* Mg3Pd3Al in R-3m: DFT (r2SCAN) interband part of Im ε(ω) at a photon energy of 3 eV 7.1, interband part of Im ε(ω) at a photon energy of 5 eV 4.4
* Ta2Ni2Pt in P4/mbm: DFT (r2SCAN) interband part of Im ε(ω) at a photon energy of 3 eV 23, interband part of Im ε(ω) at a photon energy of 5 eV 12
* Y2Sc2Si2O in I4/mmm: DFT (r2SCAN) interband part of Im ε(ω) at a photon energy of 0.5 eV 39, interband part of Im ε(ω) at a photon energy of 0.75 eV 21, interband part of Im ε(ω) at a photon energy of 1 eV 15, interband part of Im ε(ω) at a photon energy of 1.25 eV 13, interband part of Im ε(ω) at a photon energy of 1.5 eV 14, interband part of Im ε(ω) at a photon energy of 2 eV 16
* bct Sn in I4/mmm, #139: DFT (r2SCAN) interband part of Im ε(ω) at a photon energy of 0.5 eV 20, interband part of Im ε(ω) at a photon energy of 0.75 eV 17, interband part of Im ε(ω) at a photon energy of 1 eV 24, interband part of Im ε(ω) at a photon energy of 1.25 eV 35, interband part of Im ε(ω) at a photon energy of 1.5 eV 38, interband part of Im ε(ω) at a photon energy of 2 eV 16
* Ba3Rh7Zn2 in R-3m, #166: DFT (r2SCAN) interband part of Im ε(ω) at a photon energy of 0.5 eV 69, interband part of Im ε(ω) at a photon energy of 0.75 eV 55, interband part of Im ε(ω) at a photon energy of 1 eV 47, interband part of Im ε(ω) at a photon energy of 1.25 eV 35, interband part of Im ε(ω) at a photon energy of 1.5 eV 31, interband part of Im ε(ω) at a photon energy of 2 eV 22
* AuBi2Sn3Sr3 in P-62m, #189: r²SCAN+rVV10 interband part of Im ε(ω) at a photon energy of 0.5 eV 50, interband part of Im ε(ω) at a photon energy of 0.75 eV 32, interband part of Im ε(ω) at a photon energy of 1 eV 30, interband part of Im ε(ω) at a photon energy of 1.25 eV 16, interband part of Im ε(ω) at a photon energy of 1.5 eV 12, interband part of Im ε(ω) at a photon energy of 2 eV 16
* BaIrSiSr in R3m, #160: r²SCAN+rVV10 interband part of Im ε(ω) at a photon energy of 0.5 eV 53, interband part of Im ε(ω) at a photon energy of 0.75 eV 30, interband part of Im ε(ω) at a photon energy of 1 eV 18, interband part of Im ε(ω) at a photon energy of 1.25 eV 13, interband part of Im ε(ω) at a photon energy of 1.5 eV 9.2, interband part of Im ε(ω) at a photon energy of 2 eV 12
* Ga4Ir2MgRu in R-3m, #166: DFT (r2SCAN) interband part of Im ε(ω) at a photon energy of 3 eV 10, interband part of Im ε(ω) at a photon energy of 5 eV 9.0
* AlPd12Sn3 in P4/mmm, #123: DFT (r2SCAN) interband part of Im ε(ω) at a photon energy of 0.5 eV 39, interband part of Im ε(ω) at a photon energy of 0.75 eV 32, interband part of Im ε(ω) at a photon energy of 1 eV 35, interband part of Im ε(ω) at a photon energy of 1.25 eV 47, interband part of Im ε(ω) at a photon energy of 1.5 eV 51, interband part of Im ε(ω) at a photon energy of 2 eV 32
* InSn2Zn2 in P4/mbm, #127: DFT (r2SCAN) interband part of Im ε(ω) at a photon energy of 0.5 eV 237, interband part of Im ε(ω) at a photon energy of 0.75 eV 151, interband part of Im ε(ω) at a photon energy of 1 eV 103, interband part of Im ε(ω) at a photon energy of 1.25 eV 60, interband part of Im ε(ω) at a photon energy of 1.5 eV 43, interband part of Im ε(ω) at a photon energy of 2 eV 20
* FeHo6Sb2 in P-62m, #189: r²SCAN+rVV10 interband part of Im ε(ω) at a photon energy of 3 eV 12, interband part of Im ε(ω) at a photon energy of 5 eV 8.4
* Ca2LaAg9 in R-3m: DFT (r2SCAN) interband part of Im ε(ω) at a photon energy of 3 eV 3.3, interband part of Im ε(ω) at a photon energy of 5 eV 4.7